Task: estimate the HSE06 hybrid DFT result for the point defect Se_At in K2LaO6At in #225 (1 in 4).
Answer: total spin moment per cell 1 Bohr magnetons and largest local spin magnetic moment μ_spin 0.146 Bohr magnetons

Q: What does r2SCAN meta-GGA give for the neutral point defect Va_In in ordered In0.25Ga0.25Al0.5N in #38 (32-atom cell)?
A: The total spin moment per cell is 3 Bohr magnetons and the largest local spin magnetic moment μ_spin is 0.625 Bohr magnetons.

Task: estimate the r2SCAN meta-GGA result for the point defect N_O (3-fold site) in LaAlGeO5 in #15 (1 in 20).
Answer: total spin moment per cell 1 Bohr magnetons and largest local spin magnetic moment μ_spin 0.664 Bohr magnetons

Task: estimate the r2SCAN meta-GGA result for a neutral native vanadium interstitial in Ta2VO6 in #162 (27-atom cell).
Answer: total spin moment per cell 10 Bohr magnetons and largest local spin magnetic moment μ_spin 2.438 Bohr magnetons

Q: What does HISS give for the neutral point defect Va_Pt (site 2 of 5) in NbMnPt14 in #123 (32-atom cell) (remark: doubtful)?
A: The total spin moment per cell is 17.71 Bohr magnetons.

Task: estimate the r2SCAN meta-GGA result for Sb substituting for V (site 3 of 3) in V3SnO8 in P1 (1 in 9).
Answer: total spin moment per cell 9 Bohr magnetons and largest local spin magnetic moment μ_spin 1.294 Bohr magnetons

Task: estimate the r2SCAN meta-GGA result for Zr substituting for Zn in ZnTe in P6422 (1 in 12) (remark: doubtful: the moment doesn't fit the electron count, so bands are partly filled on this k-mesh).
Answer: total spin moment per cell 1.679 Bohr magnetons and largest local spin magnetic moment μ_spin 1.024 Bohr magnetons

Q: What does r2SCAN+rVV10 give for the neutral point defect Va_Mn in Mn2Cr3FeO8 in #166 (28-atom cell)?
A: The total spin moment per cell is 11 Bohr magnetons and the largest local spin magnetic moment μ_spin is 4.064 Bohr magnetons.

Q: What does DFT (PBEsol) give for the point defect Ga_Cd (next to 4 S) in ordered Mg0.4Cd0.6S0.8Te0.2 in #119 (1 in 15) (remark: doubtful)?
A: The total spin moment per cell is 0.250 Bohr magnetons and the largest local spin magnetic moment μ_spin is 0.045 Bohr magnetons.

Task: estimate the HSE06 hybrid DFT result for the point defect Cu_Fe in NbFe2 in #227 (1 in 16) (remark: doubtful).
Answer: total spin moment per cell 36.13 Bohr magnetons

Task: estimate the vdW-DF-cx+U result for the point defect Ru_Y (site 1 of 2) in C-type Y2O3 (1 in 16).
Answer: total spin moment per cell 0.999 Bohr magnetons and largest local spin magnetic moment μ_spin 0.808 Bohr magnetons

Q: What does DFT (PBEsol) give for Mn substituting for Sn in L12 Pd3Sn in Pm-3m (1 in 8) (remark: doubtful: the moment doesn't fit the electron count, so bands are partly filled on this k-mesh)?
A: The total spin moment per cell is 5.127 Bohr magnetons and the largest local spin magnetic moment μ_spin is 4.078 Bohr magnetons.

Q: What does DFT (PBEsol) give for a neutral La vacancy in SrLaAsS in R3m (28-atom cell)?
A: The total spin moment per cell is 1 Bohr magnetons and the largest local spin magnetic moment μ_spin is 0.096 Bohr magnetons.

Q: What does r2SCAN meta-GGA give for the point defect Hg_In in BaInCrF6 in #156 (1 in 6) (remark: doubtful: the cells may be in different spin or electronic states, so their differences needn't come from the stated change)?
A: The total spin moment per cell is 17 Bohr magnetons.

Q: What does DFT (PBEsol) give for a neutral Na vacancy (site 1 of 2) in Na2ZnO2 in P21/c (40-atom cell) (remark: doubtful: the moment doesn't fit the electron count, so bands are partly filled on this k-mesh)?
A: The total spin moment per cell is 0.618 Bohr magnetons and the largest local spin magnetic moment μ_spin is 0.112 Bohr magnetons.

Task: estimate the vdW-DF-C09 result for the point defect Cu_Cd (site 3 of 4) in ordered Mg0.125Cd0.5Zn0.375S in #8 (12.5% Cu) (remark: doubtful: the moment doesn't fit the electron count, so bands are partly filled on this k-mesh).
Answer: total spin moment per cell 0.556 Bohr magnetons and largest local spin magnetic moment μ_spin 0.186 Bohr magnetons